Formula; Space group; Case; Method; Remark; Result
Ta2NbCN2; P3m1; -; HISS; -; DOS near EF (about ±0.4 eV) 0.330 states/eV per atom
Ti8C4N; R-3m; W substituting for Ti (4-fold site), 1 in 16; PBEsol; -; DOS near EF (about ±0.4 eV) 0.463 states/eV per atom
LaPdCd; #157; neutral Pd self-interstitial, 27-atom cell; r²SCAN; -; DOS near EF (about ±0.4 eV) 0.634 states/eV per atom
V5GaGe2; #15; neutral Ge on the Ga site, 32-atom cell; r²SCAN+SOC; -; DOS near EF (about ±0.4 eV) 0.753 states/eV per atom
Hf2TaSe6; -; nanosheet; rMS-RPBEl; doubtful; DOS near EF (about ±0.4 eV) 0.376 states/eV per atom
MgPtAl5; #123; Pb replacing Al (11-fold site), 1 in 20; AM05; -; DOS near EF (about ±0.4 eV) 0.344 states/eV per atom
YFe6Ga6; #71; neutral Fe vacancy defect (site 2 of 2), 26-atom cell; SOGGA; -; "DOS near EF (about ±0.4 eV) 0.651 states/eV per atom; spin polarization near the Fermi level -21.33 %; total magnetic moment per cell 18.85 Bohr magnetons; maximum spin magnetic moment on a single atom 1.907 Bohr magnetons"
TiNbMo14; Cmmm; -; r²SCAN+SOC; -; DOS near EF (about ±0.4 eV) 0.525 states/eV per atom
HfIr3B4; P63/m; neutral Hf-on-Ir antisite, 32-atom cell; LDA; -; DOS near EF (about ±0.4 eV) 0.272 states/eV per atom
Hf3Zr13W2P18; C2; close pair; PBEsol; -; DOS near EF (about ±0.4 eV) 0.502 states/eV per atom
AgCu4F8; C2/m; -; LDA; doubtful: the average over energy may be far from the value at the Fermi level itself, and can even change the other way; "DOS near EF (about ±0.4 eV) 0.526 states/eV per atom; spin polarization near the Fermi level -84.29 %"
CoCu6; #148; -; PBEsol; -; "DOS near EF (about ±0.4 eV) 0.648 states/eV per atom; spin polarization near the Fermi level -48.51 %; maximum spin magnetic moment on a single atom 1.321 Bohr magnetons"
Sr2Au4Ga3Al; P-4m2; neutral Ga interstitial, 30-atom cell; TM; -; DOS near EF (about ±0.4 eV) 0.406 states/eV per atom
LaRuIrP2; I-4m2; -; rVV10+SOC; -; DOS near EF (about ±0.4 eV) 0.517 states/eV per atom
NiSi; Pmmn; Al substituting for Ni, 1 in 16; HISS; -; DOS near EF (about ±0.4 eV) 0.253 states/eV per atom
Cr2Ti2NbN5; #107; neutral Ti vacancy defect (site 1 of 2), 50-atom cell; PBEsol; not the ground state; "DOS near EF (about ±0.4 eV) 0.466 states/eV per atom; spin polarization near the Fermi level 15.83 %; maximum spin magnetic moment on a single atom 2.061 Bohr magnetons"